Calculated properties

Crystal; Symmetry; System; Method; Remark; Result
dysprosium oxide (Dy₂O₃); Ia-3, cubic; aluminum interstitial; r²SCAN; -; nearest-neighbour Al–O distance, charge state +3 1.75 Å
interstitial F in a stack of orthorhombic Hf0.5Zr0.5O2 between TiN(111) electrodes; -; N = 6.3×10¹³ cm⁻², 1.1 Å from the electrode's outermost plane at interface 1; PBEsol; "one site in one model; not checked against measurements"; formation energy with the electron reservoir at the electrode Fermi level and F₂ molecules as the atomic reservoir -4.41 eV
H₂S on an otherwise clean Ni(111) surface; -; coverage 1.20 per nm², reacted: split into S (on Ni) and 2 × H (on Ni), 2 S-H bonds opened; r2SCAN+rVV10; "this method missed its lab check; other products may be lower"; adsorption energy of the reacted state relative to the gas-phase molecule (negative if exothermic) -3.16 eV
gas-phase reaction LaI₂(OH)⁻ → LaI(OH) + I⁻; -; -; ωB97M-V//ωB97X-D3(BJ); not checked against measurements; energy change on dissociation at 0 K 2.23 eV
intermediate in the aqueous cleavage of the Si-H bond of Si(GeH3)(OH)2-H (a cluster model of SiGe) by HF2⁻; -; "3 further explicit waters, etchant at 1 mol/L, associative path; at this point: adduct"; ωB97M-V/SMD//B3LYP-D4; -; "Si(central)–H(leaving) Wiberg index 0.85; IAO partial charge of the central Si 1.29 e; charge of the departing H atom in the intrinsic atomic orbital basis -0.22 e; Wiberg bond index of the newly formed Si–F bond 0.43"
the gas-phase dissociative electron attachment e⁻ + Ru(allyl)2 → Ru(allyl)⁻ + allyl; -; -; ωB97M-V//ωB97X-D3(BJ); "not checked against measurements; a ground state's spin is unsure; spin-contaminated; lacks the spin-orbit correction"; thermodynamic threshold (T = 0 K) 2.78 eV
non-crystalline In–Ga–Zn oxide with [In]:[Ga]:[Zn] = 2:2:1; -; In atom (bonded to 6 O at 2.13 to 2.24 Å), defect-free, melt-quenched sample 5; LAK on r2SCAN geometries; "such values missed their lab check, which had only other elements; a learned potential made the glass"; C_Q (e²qQ/h) of ¹¹⁵In 136 MHz
gas-phase dissociation Ti(OEt)2 → Ti(OEt) + OEt; -; -; B2GP-PLYP-D3(BJ)//ωB97X-D3(BJ); "not checked against measurements; a ground state's spin is unsure; a structure keeps a stray imaginary mode"; BDE(0 K) 5.11 eV
interstitial O in amorphous In-Ga oxide (In:Ga = 1:2); -; -; HSE06 (relaxed in HSE06); "a learned potential made the glass; not checked against measurements, and a related check on crystals missed"; standard deviation over sites of the effective correlation energy U 0.46 eV
Tb-substituted m-phase Hf₀.₅Zr₀.₅O₂ (P21/c) with a Tb cation fraction of 12.5% and a compensating O-vacancy fraction of 3.12%; -; 0 GPa, Hf₁₄Zr₁₄Tb₄O₆₂ quasirandom supercell, single configuration; HSE06; not checked against measurements; "min(apc, bpc, cpc) 5.187 Å; intermediate edge length of the pseudocubic cell 5.219 Å; longest pseudocubic lattice constant 5.340 Å"
h-boron nitride; P6₃/mmc, hexagonal; vacancy on the nitrogen sublattice next to a hydrogen interstitial, at the measured lattice, charge -1, spin 1/2, about Cs symmetry, nucleus: B with 1 H at 1.17 Å and 2 N at 1.43 Å, 2.64 Å from the atom with the most spin; DD-PBE0 on HSE06 geometries; -; "¹¹B Fermi contact term A_iso 25.5 MHz; ¹¹B anisotropic hyperfine constant b (A∥ = a + 2b) 2.59 MHz; nuclear quadrupole coupling constant of ¹¹B 4.81 MHz; local spin population from Voronoi analysis 0.026 electrons"
Si(110), with one H on each top Si atom; -; "etch step (*Si)SiF3 + HF(g) → *SiH + SiF4(g) (HF breaking the last Si-Si back bond; once the site has reacted with 2 HF), 1.25 nm² cell"; rev-vdW-DF2//r2SCAN+rVV10; r2SCAN+rVV10 missed its lab check on barriers; "activation energy Ea with respect to the adsorbed reactant state 1.56 eV; transition state energy ETS referenced to the free reactants 1.36 eV"